Computed values

Within PBEsol, LaMnFeIr2As12 (P-1, no. 2) is found to have a hole mass (harmonic mean over directions) of 0.131 m_e.
SrZnOS (Cmcm, no. 63) was studied in PBEsol, where its hole mass (harmonic mean over directions) equals 0.597 m_e, its shear modulus (Hill average) equals 41.06 GPa and its Young's modulus (Hill average) equals 103.9 GPa.
AlInO3 (R3c, no. 161) was studied in LDA, where its hole mass (harmonic mean over directions) equals 2.618 m_e.
Within vdW-DF-C09, a two-dimensional crystal of MoO3-II (N = 3 layers) is found to have a hole mass (harmonic mean over directions) of 1.155 m_e.
Cd3F2Br4 (I4/mmm, no. 139) was studied in PBEsol (remark: doubtful), where its hole mass (harmonic mean over directions) equals 1.360 m_e.
SnPb3F8 (Pm-3m, no. 221) was studied in PBEsol, where its hole mass (harmonic mean over directions) equals 2.278 m_e, its shear modulus (Hill average) equals 23.56 GPa, its Young's modulus (Hill average) equals 64.21 GPa, its highest zone-centre vibration of the computed cell equals 327.4 cm⁻¹, its Poisson's ratio (Hill average) equals 0.363 and its longitudinal speed of sound in a polycrystal equals 3.861 km/s.
Within rev-vdW-DF2, a two-dimensional crystal of PtZnO2 (P4/nmm, no. 129) (number of layers: 1) (remark: doubtful) is found to have a hole mass (harmonic mean over directions) of 1.292 m_e.
Within r2SCAN+rVV10, BN (P-6m2, no. 187) (remark: doubtful) is found to have a hole mass (harmonic mean over directions) of 0.943 m_e.
Within PBEsol, CdMg2ZnO4 (Amm2, no. 38) (remark: doubtful) is found to have a hole mass (harmonic mean over directions) of 2.451 m_e.
Na3AgGe2S6 (P1) was studied in rSCAN (remark: doubtful), where its hole mass (harmonic mean over directions) equals 1.360 m_e.
Sc3Al2InN6 (Cm) was studied in r2SCAN, where its hole mass (harmonic mean over directions) equals 0.611 m_e and its energy of mixing from ScInN2 and ScAlN2 in the Cm structure equals 67.97 meV/atom.
Within LDA, ordered CoBr0.5Cl2.5 (Amm2, no. 38) is found to have a hole mass (harmonic mean over directions) of 6.019 m_e.
Within WC, GeSi2O6 (C222, no. 21) (remark: doubtful) is found to have a hole mass (harmonic mean over directions) of 2.920 m_e.
Within PBEsol, In2AlGaSb4 (I-4, no. 82) (remark: doubtful: the gap is so narrow that the bands may be inverted) is found to have a hole mass (harmonic mean over directions) of 0.043 m_e.
MgBiSbO6 (P42nm, no. 102) was studied in r2SCAN+D3(BJ), where its hole mass (harmonic mean over directions) equals 1.531 m_e and its energy of mixing from MgBi2O6 and MgSb2O6 in the P42/mnm structure equals 2.952 meV/atom.
Within PBE+D3(BJ), InAlS3 (Cm) is found to have a hole mass (harmonic mean over directions) of 0.819 m_e.